According to HSE06, a Br_Te center in zinc-blende ZnTe (remark: this charge state isn't settled) has a nearest-neighbour Br–Zn distance, charge state -1 of 2.51 Å and a distance of the Br atom from the lattice site, charge -1 of 0.79 Å.